| crystal | space group | method | volume magnetization μ_0M [T] |
|---|---|---|---|
| monoclinic NaLi2Np3S6 | C2/m, #12 | r²SCAN | 0.52 |